Relaxed structures from a DFT study of Ni on Ga's site at the As core of the Frank partial of vacancy type in GaAs (F-43m)

They can include metastable forms and reference structures, such as a clean host or a free molecule. Learned potentials proposed many of the starting structures, and made any amorphous part.

The defect in the dipole's cell (As308Ga307Ni, charge +2, net moment 1 μB), relaxed in r2SCAN:
616
Lattice="21.3215 -21.2769 -1.8854 20.0624 21.2769 1.9412 0 0 16.0337" pbc="T T T"
Ga 10.263 -3.633 -0.068
Ga 26.281 -11.041 0.048
As 26.286 -8.583 0.038
As 19.377 -8.489 0.049
Ga 21.701 -7.75 0.046
Ga 28.53 -7.613 0.009
Ga 7.859 -6.634 0.046
As 21.709 -5.303 0.036
As 28.51 -5.208 0.017
As 14.832 -4.908 0.041
Ga 24.013 -4.542 0.033
Ga 17.19 -4.321 0.037
As 7.901 -4.16 0.04
Ga 30.555 -3.884 0.033
Ga 3.346 -2.952 0.039
As 24.104 -2.107 0.026
As 17.248 -1.898 0.044
Ga 29.547 -1.7 0.034
Ga 19.57 -1.16 0.041
Ga 26.372 -1.229 0.018
As 19.104 -18.336 0.098
Ga 21.49 -17.572 0.108
As 21.58 -15.11 0.083
Ga 23.936 -14.332 0.084
Ga 16.943 -14.093 0.078
As 23.964 -11.871 0.059
As 16.998 -11.624 0.065
Ga 19.345 -10.942 0.062
Ga 12.43 -10.396 0.073
As 12.443 -7.935 0.077
As 33.074 -7.476 0.05
Ga 14.805 -7.358 0.051
Ga 35.272 -6.266 0.065
As 35.278 -3.739 0.059
Ga 37.634 -2.849 0.063
As 3.491 -0.467 0.058
As 37.706 -0.352 0.056
As 12.876 1.64 0.281
Ga 9.518 7.416 1.937
As 9.577 9.921 1.939
Ga 11.686 11.308 1.948
Ga 29.674 -10.604 2.01
As 29.756 -8.148 2.027
Ga 25.15 -7.765 2.044
Ga 11.312 -6.948 2.05
Ga 31.89 -6.776 2.042
As 25.152 -5.315 2.037
As 18.293 -5.173 2.044
As 11.322 -4.448 2.039
Ga 20.612 -4.448 2.042
Ga 27.414 -4.393 2.027
As 31.887 -4.269 2.041
Ga 13.712 -4.023 2.044
As 4.511 -3.815 2.039
Ga 6.897 -3.126 2.049
As 20.689 -2.009 2.037
As 27.732 -1.962 2.028
As 13.676 -1.573 2.007
Ga 23.002 -1.245 2.036
Ga 16.098 -1.049 2.028
As 34.065 -0.303 2.045
Ga 4.807 0.337 2.033
Ga 31.874 0.995 2.031
As 22.997 1.183 2.034
As 16.315 1.337 2.036
Ga 25.309 1.954 2.03
Ga 18.578 2.122 2.036
As 4.971 2.83 2.044
As 32.155 3.479 2.023
Ga 34.54 4.035 2.026
As 25.304 4.362 2.026
Ga 27.65 4.932 2.021
Ga 20.826 5.319 2.042
As 7.34 6.178 1.987
As 34.65 6.524 2.013
As 27.728 7.366 2.009
As 14.025 7.59 1.99
As 20.858 7.754 1.995
Ga 30.106 7.869 2.011
Ga 23.174 8.489 2
Ga 16.287 8.556 1.989
As 30.126 10.328 2.001
As 23.191 10.931 1.988
As 16.288 11.003 1.971
Ga 25.531 11.61 1.993
Ga 18.6 11.858 1.978
As 25.56 14.059 1.982
As 18.628 14.316 1.966
Ga 20.97 15.104 1.975
As 21.038 17.565 1.967
As 22.68 -18.398 2.119
Ga 17.933 -17.484 2.099
As 25.119 -15.138 2.095
As 18.058 -15.004 2.083
Ga 20.418 -14.271 2.085
Ga 27.461 -14.281 2.093
As 20.476 -11.807 2.067
As 27.471 -11.78 2.062
As 13.546 -11.327 2.066
Ga 22.811 -11.04 2.064
Ga 15.896 -10.704 2.066
As 22.84 -8.582 2.05
As 15.919 -8.246 2.056
As 8.963 -7.551 2.053
Ga 18.269 -7.613 2.053
Ga 34.054 -2.929 2.052
As 7.189 -0.596 2.061
Ga 38.946 0.461 2.057
Ga 7.378 3.632 2.135
As 18.526 4.546 2.072
Ga 13.935 5.186 2.128
As 11.713 4.05 2.448
As 12.678 1.746 2.864
Ga 14.962 2.158 3.867
As 10.774 6.824 3.945
As 12.446 -7.924 4.028
Ga 28.519 -7.591 4.041
As 21.714 -5.305 4.045
As 28.504 -5.192 4.041
As 14.828 -4.888 4.047
Ga 24.018 -4.544 4.044
Ga 17.189 -4.31 4.045
Ga 30.557 -3.883 4.048
Ga 3.349 -2.942 4.033
As 24.11 -2.11 4.041
As 17.234 -1.887 4.026
Ga 29.551 -1.699 4.022
Ga 19.559 -1.158 4.028
Ga 26.379 -1.233 4.045
Ga 12.581 -0.593 4.036
As 3.497 -0.458 4.01
Ga 1.155 0.407 4.003
As 30.538 0.5 4.04
Ga 35.357 0.519 4.041
As 26.408 1.148 4.043
Ga 21.878 2.027 4.041
As 35.615 3.052 4.035
Ga 3.749 3.662 4.026
As 28.738 4.122 4.044
As 21.919 4.46 4.042
Ga 31.126 4.483 4.04
Ga 24.23 5.2 4.046
As 31.212 6.943 4.02
Ga 33.576 7.486 4.02
As 24.278 7.63 4.006
As 17.451 7.787 3.989
Ga 12.837 8.238 3.989
Ga 26.619 8.285 3.992
Ga 19.752 8.594 3.996
As 12.879 10.686 3.961
As 26.647 10.72 3.99
As 19.754 11.042 3.983
Ga 29.021 11.26 4.001
Ga 15.117 11.769 3.971
Ga 22.082 11.807 3.988
As 15.143 14.248 3.958
As 22.124 14.265 3.979
Ga 24.478 14.985 3.987
Ga 17.462 15.133 3.966
As 17.498 17.602 3.956
Ga 19.866 18.406 3.965
As 19.963 20.883 3.958
As 19.102 -18.337 4.109
Ga 21.488 -17.576 4.118
As 21.575 -15.113 4.094
Ga 23.927 -14.334 4.093
Ga 16.941 -14.099 4.083
As 23.958 -11.871 4.073
As 16.998 -11.63 4.068
Ga 26.27 -11.032 4.066
Ga 19.344 -10.944 4.069
Ga 12.437 -10.385 4.053
As 26.283 -8.577 4.055
As 19.379 -8.492 4.055
Ga 21.703 -7.751 4.055
As 33.067 -7.432 4.057
Ga 14.804 -7.344 4.056
Ga 7.863 -6.625 4.057
Ga 35.275 -6.245 4.068
As 7.904 -4.144 4.06
As 35.278 -3.725 4.057
Ga 10.267 -3.607 4.138
Ga 37.636 -2.841 4.07
As 37.707 -0.347 4.06
As 19.574 1.273 4.07
As 8.746 2.861 4.113
Ga 17.375 5.358 4.072
Ga 8.283 0.314 4.161
As 15.067 4.534 4.155
Ni 10.588 4.537 4.351
As 10.302 -1.153 4.785
Ga 28.621 1.832 4.799
Ga 9.484 7.589 5.861
As 9.534 10.055 5.905
Ga 11.677 11.368 5.942
Ga 29.672 -10.607 6.039
As 15.918 -8.265 6.047
As 18.29 -5.184 6.043
As 11.396 -4.644 6.043
Ga 20.607 -4.456 6.046
Ga 13.718 -3.964 6.035
As 4.463 -3.841 6.041
Ga 6.823 -3.146 6.045
As 20.662 -2.021 6.037
As 27.755 -1.962 6.048
As 13.809 -1.482 6.014
Ga 22.98 -1.258 6.04
Ga 16.178 -1.014 6.039
As 6.91 -0.61 6.031
Ga 4.653 0.364 6.041
Ga 31.936 0.873 6.043
As 22.954 1.169 6.038
As 16.001 1.39 6.006
Ga 25.235 1.914 6.036
Ga 18.364 2.127 6.03
As 4.972 2.845 6.033
As 32.153 3.415 6.032
Ga 7.412 3.657 6.021
Ga 34.525 4.025 6.038
As 25.347 4.344 6.03
Ga 27.677 5.067 6.027
Ga 20.807 5.306 6.039
As 7.362 6.216 5.986
As 34.647 6.515 6.027
As 27.714 7.464 6.015
As 14.106 7.646 5.966
As 20.858 7.745 6.005
Ga 30.11 7.889 6.017
Ga 23.175 8.49 6.008
Ga 16.349 8.592 5.992
As 30.133 10.345 6.007
As 23.192 10.932 5.995
As 16.312 11.032 5.976
Ga 25.538 11.596 5.999
Ga 18.619 11.876 5.984
As 25.566 14.053 5.992
As 18.638 14.33 5.973
Ga 20.978 15.114 5.978
As 21.043 17.573 5.968
As 22.686 -18.4 6.128
Ga 17.93 -17.485 6.108
As 25.116 -15.141 6.105
As 18.055 -15.004 6.092
Ga 20.414 -14.271 6.094
Ga 27.457 -14.291 6.084
As 20.474 -11.807 6.077
As 27.47 -11.787 6.075
As 13.535 -11.307 6.071
Ga 22.808 -11.038 6.075
Ga 15.893 -10.717 6.067
As 22.84 -8.581 6.061
As 29.756 -8.15 6.054
Ga 25.15 -7.761 6.06
As 8.97 -7.564 6.058
Ga 18.266 -7.622 6.056
Ga 11.352 -7.082 6.056
Ga 31.888 -6.77 6.066
As 25.156 -5.312 6.052
Ga 27.419 -4.392 6.055
As 31.885 -4.262 6.061
Ga 34.069 -2.945 6.065
As 34.127 -0.333 6.055
Ga 38.953 0.459 6.066
As 18.493 4.547 6.066
Ga 13.865 5.258 6.169
As 11.407 4.824 6.545
As 10.31 -1.2 7.314
Ga 28.623 1.833 7.271
As 10.864 6.967 7.752
Ga 12.929 8.337 7.934
As 12.9 10.755 7.947
Ga 14.804 -7.375 8.04
As 14.833 -4.93 8.011
Ga 17.186 -4.326 8.042
As 7.89 -4.164 8.038
Ga 10.253 -3.639 7.954
Ga 3.345 -2.954 8.048
As 24.11 -2.11 8.041
As 17.239 -1.902 8.042
Ga 19.56 -1.165 8.046
Ga 26.378 -1.23 8.038
Ga 12.62 -0.699 8.029
Ga 8.223 0.129 7.981
Ga 1.149 0.405 8.043
As 30.535 0.5 8.041
As 26.412 1.151 8.028
As 19.554 1.266 8
Ga 21.864 2.024 8.029
As 35.613 3.047 8.043
Ga 3.76 3.661 8.022
As 28.738 4.127 8.013
As 21.919 4.457 8.033
Ga 31.127 4.484 8.021
Ga 24.23 5.197 8.013
As 31.211 6.944 8.02
Ga 33.571 7.5 8.024
As 24.272 7.627 8.017
As 17.461 7.795 8.008
Ga 26.614 8.279 8.035
Ga 19.759 8.594 8.009
As 26.639 10.713 8.014
As 19.755 11.041 7.992
Ga 29.011 11.253 8.01
Ga 15.143 11.804 7.973
Ga 22.08 11.801 7.998
As 15.151 14.275 7.963
As 22.112 14.255 7.986
Ga 24.46 14.966 7.99
Ga 17.473 15.148 7.973
As 17.505 17.614 7.963
Ga 19.876 18.414 7.971
As 19.989 20.89 7.963
As 19.099 -18.338 8.115
Ga 21.483 -17.574 8.121
As 21.573 -15.112 8.102
Ga 23.926 -14.331 8.101
Ga 16.942 -14.096 8.093
As 23.958 -11.869 8.083
As 16.998 -11.628 8.076
Ga 26.272 -11.034 8.075
Ga 19.344 -10.945 8.078
Ga 12.427 -10.398 8.085
As 26.284 -8.579 8.069
As 19.378 -8.494 8.061
As 12.44 -7.938 8.085
Ga 21.701 -7.753 8.063
Ga 28.529 -7.611 8.073
As 33.071 -7.462 8.068
Ga 7.855 -6.638 8.055
Ga 35.274 -6.257 8.084
As 21.713 -5.307 8.05
As 28.511 -5.206 8.066
Ga 24.016 -4.544 8.054
Ga 30.557 -3.886 8.073
As 35.278 -3.733 8.077
Ga 37.636 -2.846 8.081
Ga 29.55 -1.7 8.064
As 3.485 -0.468 8.061
As 37.707 -0.35 8.073
Ga 35.357 0.516 8.069
Ga 15.003 2.156 8.136
As 8.522 2.647 8.091
As 15.067 4.545 8.144
Ga 17.376 5.368 8.069
Ga 10.872 3.449 8.498
As 12.645 1.646 8.876
Ga 9.513 7.404 9.817
As 9.58 9.917 9.868
Ga 29.733 -10.727 10.039
As 18.295 -5.184 10.045
Ga 13.718 -4.137 10.028
As 20.694 -2.016 10.036
As 13.706 -1.73 9.997
Ga 23.003 -1.246 10.043
Ga 16.092 -1.088 10.034
Ga 4.778 0.305 10.05
As 23.003 1.181 10.027
As 16.259 1.309 10.015
Ga 25.312 1.957 10.035
Ga 18.538 2.107 10.029
As 4.956 2.805 10.047
As 32.154 3.478 10.042
Ga 34.539 4.034 10.045
As 25.304 4.364 10.035
As 18.529 4.534 10.046
Ga 27.651 4.932 10.036
Ga 20.829 5.313 10.036
As 7.358 6.128 9.957
As 34.649 6.522 10.03
As 27.725 7.366 10.024
As 14.091 7.68 9.965
As 20.854 7.749 10.022
Ga 30.104 7.867 10.026
Ga 23.17 8.485 10.021
Ga 16.345 8.599 10.006
As 30.123 10.327 10.015
As 23.188 10.928 10.006
As 16.311 11.037 9.984
Ga 11.687 11.325 9.952
Ga 25.528 11.606 10.009
Ga 18.619 11.875 9.993
As 25.556 14.054 9.997
As 18.636 14.329 9.981
Ga 20.976 15.11 9.989
As 21.039 17.569 9.981
As 22.671 -18.406 10.13
Ga 17.932 -17.484 10.118
As 25.127 -15.149 10.097
As 18.056 -15.003 10.102
Ga 20.415 -14.271 10.105
Ga 27.478 -14.306 10.072
As 20.472 -11.807 10.087
As 27.484 -11.811 10.068
As 13.543 -11.33 10.079
Ga 22.807 -11.04 10.086
Ga 15.895 -10.713 10.075
As 22.835 -8.582 10.072
As 15.918 -8.259 10.055
As 29.788 -8.24 10.057
Ga 25.145 -7.764 10.07
As 8.951 -7.565 10.066
Ga 18.267 -7.623 10.062
Ga 11.3 -6.974 10.064
Ga 31.895 -6.808 10.078
As 25.15 -5.314 10.062
As 11.311 -4.485 10.054
Ga 20.611 -4.453 10.05
Ga 27.412 -4.392 10.066
As 31.894 -4.294 10.071
As 4.482 -3.846 10.053
Ga 6.865 -3.201 10.061
Ga 34.055 -2.939 10.076
As 27.728 -1.961 10.06
As 7.122 -0.701 10.062
As 34.064 -0.308 10.064
Ga 38.943 0.458 10.077
Ga 31.875 0.993 10.051
Ga 7.36 3.559 10.068
Ga 13.972 5.293 10.181
As 11.565 4.75 10.671
As 12.745 1.505 11.356
As 10.827 6.867 11.78
Ga 15.086 2.138 11.945
As 12.444 -7.938 12.045
As 14.846 -4.951 12.045
Ga 17.196 -4.337 12.048
As 17.264 -1.916 12.014
Ga 29.548 -1.706 12.041
Ga 19.58 -1.171 12.03
Ga 12.667 -0.832 12.028
As 3.482 -0.482 12.031
Ga 1.146 0.398 12.024
As 19.604 1.261 12.037
Ga 21.898 2.026 12.03
Ga 3.735 3.653 12.029
As 21.921 4.459 12.043
As 31.21 6.941 12.036
Ga 33.573 7.484 12.035
As 24.275 7.627 12.025
As 17.444 7.788 12.024
Ga 12.892 8.271 11.957
Ga 26.616 8.279 12.009
Ga 19.745 8.595 12.028
As 12.887 10.702 11.969
As 26.64 10.713 12.007
As 19.748 11.039 12.004
Ga 29.014 11.25 12.016
Ga 15.129 11.774 11.986
Ga 22.076 11.798 12.008
As 15.145 14.249 11.975
As 22.111 14.252 11.996
Ga 24.462 14.961 12.004
Ga 17.464 15.132 11.984
As 17.498 17.6 11.974
Ga 19.865 18.402 11.981
As 19.961 20.879 11.973
As 19.105 -18.339 12.126
Ga 21.491 -17.577 12.136
As 21.583 -15.114 12.109
Ga 23.94 -14.339 12.106
Ga 16.938 -14.096 12.102
As 23.967 -11.876 12.087
As 16.992 -11.626 12.087
Ga 26.286 -11.049 12.077
Ga 19.339 -10.944 12.088
Ga 12.433 -10.394 12.07
As 26.289 -8.591 12.069
As 19.372 -8.492 12.073
Ga 21.695 -7.75 12.072
Ga 28.542 -7.637 12.057
As 33.074 -7.493 12.082
Ga 14.812 -7.387 12.067
Ga 7.851 -6.65 12.078
Ga 35.272 -6.271 12.092
As 21.704 -5.304 12.061
As 28.518 -5.226 12.058
Ga 24.007 -4.541 12.062
As 7.888 -4.18 12.083
Ga 30.557 -3.891 12.068
As 35.279 -3.743 12.078
Ga 3.338 -2.966 12.052
Ga 37.635 -2.85 12.09
As 24.099 -2.107 12.057
Ga 26.366 -1.228 12.061
As 37.705 -0.353 12.079
As 30.536 0.494 12.058
Ga 35.355 0.516 12.06
As 26.401 1.153 12.055
As 8.529 2.579 12.109
As 35.614 3.049 12.054
As 28.734 4.12 12.061
As 15.186 4.517 12.106
Ga 31.122 4.482 12.057
Ga 24.23 5.198 12.056
Ga 17.459 5.361 12.063
Ga 10.254 -3.666 12.161
Ga 8.212 0.08 12.162
Ga 10.995 3.01 12.278
As 10.331 -1.238 12.782
Ga 28.617 1.827 12.814
As 9.621 9.802 13.908
Ga 29.739 -10.732 14.041
Ga 13.75 -4.059 14.044
As 13.891 -1.622 13.986
Ga 16.237 -1.058 14.034
As 22.951 1.173 14.048
As 16.175 1.346 13.99
Ga 25.231 1.917 14.049
Ga 18.486 2.118 14.023
As 4.928 2.813 14.036
As 32.152 3.414 14.049
As 25.338 4.346 14.048
Ga 27.671 5.064 14.043
As 7.333 6.128 13.965
As 34.646 6.516 14.044
Ga 9.562 7.249 13.954
As 13.982 7.5 13.992
As 27.712 7.461 14.032
As 20.86 7.744 14.028
Ga 30.107 7.885 14.034
Ga 16.247 8.514 14.018
Ga 23.175 8.488 14.028
As 30.129 10.34 14.024
As 23.187 10.927 14.015
As 16.274 10.974 13.996
Ga 11.688 11.283 13.982
Ga 25.532 11.585 14.018
Ga 18.588 11.843 14.003
As 25.554 14.037 14.011
As 18.619 14.304 13.991
Ga 20.962 15.094 13.997
As 21.03 17.557 13.987
As 22.689 -18.402 14.147
Ga 17.932 -17.482 14.125
As 25.129 -15.147 14.116
As 18.058 -15.001 14.108
Ga 20.419 -14.27 14.109
Ga 27.48 -14.311 14.111
As 20.475 -11.806 14.092
As 27.489 -11.813 14.079
As 13.534 -11.308 14.09
Ga 22.81 -11.04 14.088
Ga 15.891 -10.714 14.093
As 22.837 -8.581 14.075
As 15.914 -8.262 14.083
As 29.788 -8.241 14.052
Ga 25.148 -7.766 14.069
As 8.967 -7.573 14.08
Ga 18.262 -7.621 14.077
Ga 11.351 -7.101 14.077
Ga 31.893 -6.804 14.077
As 25.151 -5.314 14.062
As 18.285 -5.183 14.065
As 11.406 -4.671 14.068
Ga 20.602 -4.454 14.066
Ga 27.414 -4.393 14.052
As 31.892 -4.288 14.071
As 4.455 -3.852 14.064
Ga 6.82 -3.182 14.083
Ga 34.069 -2.955 14.081
As 20.661 -2.018 14.058
As 27.744 -1.962 14.052
Ga 22.977 -1.254 14.058
As 6.907 -0.653 14.106
As 34.124 -0.339 14.072
Ga 4.646 0.331 14.058
Ga 38.952 0.457 14.085
Ga 31.933 0.872 14.059
Ga 7.33 3.594 14.07
Ga 34.524 4.026 14.055
As 18.538 4.542 14.077
Ga 13.989 5.056 14.142
Ga 20.836 5.305 14.055
As 12.106 3.42 14.428
As 10.351 -1.209 15.306
Ga 28.615 1.832 15.288
Ga 12.704 -0.744 15.906
Ga 8.297 0.199 15.986
As 26.401 1.152 16.045
As 19.591 1.27 16.037
As 28.734 4.126 16.03
Ga 31.124 4.484 16.037
Ga 24.228 5.197 16.039
As 10.74 6.681 16.003
As 31.21 6.943 16.037
Ga 33.57 7.5 16.042
As 24.276 7.626 16.034
As 17.441 7.796 16.023
Ga 12.819 8.146 16.006
Ga 19.743 8.599 16.022
As 12.87 10.619 15.987
As 26.638 10.709 16.033
As 19.746 11.039 16.01
Ga 29.01 11.247 16.029
Ga 15.101 11.742 15.995
Ga 22.074 11.797 16.016
As 15.137 14.23 15.984
As 22.104 14.249 16.005
Ga 24.453 14.956 16.009
Ga 17.457 15.123 15.992
As 17.498 17.596 15.983
Ga 19.87 18.403 15.992
As 19.986 20.881 15.985
Ga 1.153 0.403 16.062
As 30.531 0.501 16.057
Ga 35.357 0.516 16.083
Ga 21.89 2.026 16.057
Ga 15.232 2.125 16.079
As 8.495 2.79 16.107
As 35.615 3.049 16.059
Ga 3.764 3.657 16.054
As 21.919 4.459 16.067
Ga 17.45 5.378 16.094
Ga 26.616 8.276 16.053
Ga 10.642 4.139 16.228
As 15.191 4.521 16.167
